Within DFT (PBEsol), Co4NiTi [F-43m, cubic] is found to have a stiffness matrix element C44 of 94.73 GPa, a maximum atom-resolved spin moment of 1.357 μB, a Hill-averaged Poisson ratio of 0.311, a longitudinal sound speed in the polycrystalline material of 6.152 km s⁻¹, a polycrystalline transverse sound velocity of 3.223 km s⁻¹ and a Debye temperature derived from elastic moduli of 476.9 K.
Sn2ZnBeAs4 [I-42m, tetragonal] was studied in PET-OMAD-S (machine-learned potential), where its stiffness matrix element C44 equals 43.17 GPa, its Hill-averaged Poisson ratio equals 0.272, its longitudinal sound speed in the polycrystalline material equals 4.391 km s⁻¹, its polycrystalline transverse sound velocity equals 2.457 km s⁻¹ and its Debye temperature derived from elastic moduli equals 284.4 K.
Within DFT (PBEsol), half-Heusler RhTiSb [F-43m, cubic] is found to have a stiffness matrix element C44 of 65.31 GPa, a Hill-averaged Poisson ratio of 0.329, a longitudinal sound speed in the polycrystalline material of 5.425 km s⁻¹, a polycrystalline transverse sound velocity of 2.737 km s⁻¹ and a Debye temperature derived from elastic moduli of 344.8 K.
Within SevenNet-0 (machine-learned potential), Cu2NiLa [R-3m, rhombohedral] is found to have a stiffness matrix element C44 of 20.30 GPa, a Hill-averaged Poisson ratio of 0.361, a longitudinal sound speed in the polycrystalline material of 4.061 km s⁻¹, a polycrystalline transverse sound velocity of 1.893 km s⁻¹ and a Debye temperature derived from elastic moduli of 241.4 K.
Within PET-OMat-S (machine-learned potential), InSc2Ag [P4/mmm, tetragonal] is found to have a stiffness matrix element C44 of 56.82 GPa, a Hill-averaged Poisson ratio of 0.318, a longitudinal sound speed in the polycrystalline material of 4.322 km s⁻¹, a polycrystalline transverse sound velocity of 2.233 km s⁻¹ and a Debye temperature derived from elastic moduli of 267.1 K.
Within SevenNet-0 (machine-learned potential), InLa3S6 [R3, rhombohedral] is found to have a stiffness matrix element C44 of 16.14 GPa, a Hill-averaged Poisson ratio of 0.382, a longitudinal sound speed in the polycrystalline material of 4.266 km s⁻¹, a polycrystalline transverse sound velocity of 1.863 km s⁻¹ and a Debye temperature derived from elastic moduli of 206.7 K.
In2GaNAs2 [P3m1] was studied in SevenNet-l3i5 (machine-learned potential), where its stiffness matrix element C44 equals 19.16 GPa, its Hill-averaged Poisson ratio equals 0.324, its Vickers hardness HV from an empirical formula equals 3.270 GPa, its longitudinal sound speed in the polycrystalline material equals 3.863 km s⁻¹, its polycrystalline transverse sound velocity equals 1.970 km s⁻¹ and its Debye temperature derived from elastic moduli equals 231.2 K.
Pt2KCs3H4 [P-4m2, tetragonal] was studied in DFT (PBEsol), where its stiffness matrix element C44 equals -1.60 GPa.
Within Stillinger-Weber (force field), Zn5S2SeTe2 [I-4m2, tetragonal] is found to have a stiffness matrix element C44 of 36.25 GPa, a Hill-averaged Poisson ratio of 0.329, a longitudinal sound speed in the polycrystalline material of 5.093 km s⁻¹, a polycrystalline transverse sound velocity of 2.570 km s⁻¹ and a Debye temperature derived from elastic moduli of 297.4 K.
Ga2InB2Sb5 [R3m, rhombohedral] was studied in PET-OMAD-S (machine-learned potential), where its stiffness matrix element C44 equals 26.85 GPa, its Hill-averaged Poisson ratio equals 0.289, its Vickers hardness HV from an empirical formula equals 4.324 GPa, its longitudinal sound speed in the polycrystalline material equals 4.049 km s⁻¹, its polycrystalline transverse sound velocity equals 2.204 km s⁻¹ and its Debye temperature derived from elastic moduli equals 250.6 K.
AlIn2NAs2 [P3m1, trigonal] was studied in PET-OMAD-S (machine-learned potential), where its stiffness matrix element C44 equals 26.53 GPa, its Hill-averaged Poisson ratio equals 0.318, its Vickers hardness HV from an empirical formula equals 4.513 GPa, its longitudinal sound speed in the polycrystalline material equals 4.594 km s⁻¹, its polycrystalline transverse sound velocity equals 2.371 km s⁻¹ and its Debye temperature derived from elastic moduli equals 282.6 K.
Within SevenNet-l3i5 (machine-learned potential), RbClF2 [R-3m, rhombohedral] (remark: doubtful: it relaxed to a cell whose proportions differ from the given one's by over 8%) is found to have a stiffness matrix element C44 of 0.68 GPa and a Hill-averaged Poisson ratio of 0.383.
Cu2InNi [I-4m2, tetragonal] was studied in MACE-MPA-0 (machine-learned potential), where its stiffness matrix element C44 equals 73.19 GPa, its Hill-averaged Poisson ratio equals 0.377, its longitudinal sound speed in the polycrystalline material equals 4.319 km s⁻¹, its polycrystalline transverse sound velocity equals 1.921 km s⁻¹ and its Debye temperature derived from elastic moduli equals 268.9 K.
LaClBrI [R3m, rhombohedral] was studied in PET-MAD-S 1.6+D3(BJ) (machine-learned potential), where its stiffness matrix element C44 equals 8.45 GPa and its Hill-averaged Poisson ratio equals 0.392.
Al2GaInSb4 [P-4m2, tetragonal] was studied in PET-OMAD-S (machine-learned potential), where its stiffness matrix element C44 equals 32.45 GPa, its Hill-averaged Poisson ratio equals 0.275, its Vickers hardness HV from an empirical formula equals 3.786 GPa, its longitudinal sound speed in the polycrystalline material equals 4.029 km s⁻¹, its polycrystalline transverse sound velocity equals 2.244 km s⁻¹ and its Debye temperature derived from elastic moduli equals 238.8 K.
Within PET-OMAD-S+D3(BJ) (machine-learned potential), AgCuCdGeS4 [I-4] is found to have a stiffness matrix element C44 of 28.10 GPa, a max. Γ phonon freq. (computed cell) of 378.1 cm-1, a Hill-averaged Poisson ratio of 0.383, a longitudinal sound speed in the polycrystalline material of 4.555 km s⁻¹, a polycrystalline transverse sound velocity of 1.981 km s⁻¹ and a Debye temperature derived from elastic moduli of 245.1 K.
Within SevenNet-0 (machine-learned potential), ZnCdMg2O4 [P-4m2, tetragonal] is found to have a stiffness matrix element C44 of 52.42 GPa, a Hill-averaged Poisson ratio of 0.358, a longitudinal sound speed in the polycrystalline material of 5.935 km s⁻¹, a polycrystalline transverse sound velocity of 2.793 km s⁻¹ and a Debye temperature derived from elastic moduli of 393.9 K.
Within PET-OMAD-S (machine-learned potential), CaSrS2 [R-3m, rhombohedral] is found to have a stiffness matrix element C44 of 43.94 GPa, a Hill-averaged Poisson ratio of 0.238, a longitudinal sound speed in the polycrystalline material of 5.614 km s⁻¹, a polycrystalline transverse sound velocity of 3.292 km s⁻¹ and a Debye temperature derived from elastic moduli of 374.5 K.
Within PET-OMat-S (machine-learned potential), AgLu4LaS8 [R3m, rhombohedral] is found to have a stiffness matrix element C44 of 14.99 GPa, a Hill-averaged Poisson ratio of 0.359, a longitudinal sound speed in the polycrystalline material of 3.882 km s⁻¹, a polycrystalline transverse sound velocity of 1.818 km s⁻¹ and a Debye temperature derived from elastic moduli of 206.7 K.
Mg2Sr2SiGe [P4mm, tetragonal] was studied in PET-OMAD-S (machine-learned potential), where its stiffness matrix element C44 equals 30.63 GPa, its Hill-averaged Poisson ratio equals 0.191, its longitudinal sound speed in the polycrystalline material equals 4.862 km s⁻¹, its polycrystalline transverse sound velocity equals 3.004 km s⁻¹ and its Debye temperature derived from elastic moduli equals 336.1 K.
SnAlCaH [P3m1, trigonal] was studied in PET-OMat-S+D3(BJ) (machine-learned potential), where its stiffness matrix element C44 equals 32.06 GPa, its Hill-averaged Poisson ratio equals 0.244, its longitudinal sound speed in the polycrystalline material equals 4.628 km s⁻¹, its polycrystalline transverse sound velocity equals 2.691 km s⁻¹ and its Debye temperature derived from elastic moduli equals 328.7 K.
Y2SiSe [I4_1/amd, tetragonal] was studied in MACE-MPA-0 (machine-learned potential), where its stiffness matrix element C44 equals 28.54 GPa, its Hill-averaged Poisson ratio equals 0.229, its longitudinal sound speed in the polycrystalline material equals 5.135 km s⁻¹, its polycrystalline transverse sound velocity equals 3.045 km s⁻¹ and its Debye temperature derived from elastic moduli equals 344.2 K.
Within MACE-MPA-0 (machine-learned potential), ZnNiY2 [P4/mmm, tetragonal] is found to have a stiffness matrix element C44 of 28.07 GPa, a Hill-averaged Poisson ratio of 0.315, a longitudinal sound speed in the polycrystalline material of 4.187 km s⁻¹, a polycrystalline transverse sound velocity of 2.177 km s⁻¹ and a Debye temperature derived from elastic moduli of 262.4 K.
Nb4C2SiSn [P-6m2, hexagonal] was studied in PET-OMAD-S (machine-learned potential), where its stiffness matrix element C44 equals 122.6 GPa, its Hill-averaged Poisson ratio equals 0.284, its longitudinal sound speed in the polycrystalline material equals 6.174 km s⁻¹, its polycrystalline transverse sound velocity equals 3.390 km s⁻¹ and its Debye temperature derived from elastic moduli equals 460.0 K.